Calculated properties

formula & system & functional & remark & stable charge state at the a-InGaZn$_4$O$_7$ VBM [e] & defect charge state with the Fermi level at the conduction band edge of amorphous InGaZn$_4$O$_7$ [e] \\
\hline
near-interfacial V_O defect containing 2 added H atoms, a-Al$_2$O$_3$ on a-InGaZn$_4$O$_7$ & 0.4 angstroms inside the Al$_2$O$_3$ (amorphous) from interface 2 & HISS & one site in one model; shallow levels aren't counted; the passivant doesn't stay bonded at the defect; a nearby site is lower; a lower state of another sort isn't counted; includes a wider rearrangement of the stack & 4 & 2 \\
an O vacancy with added NH near the interface of amorphous HfO2 on amorphous InGaZn4O7 & 0.6 Å into the amorphous InGaZn4O7 from interface 1 & HSE06 hybrid DFT & one site in one model; shallow levels aren't counted; the passivant doesn't stay bonded at the defect; includes a wider rearrangement of the stack & 4 & 0.00 \\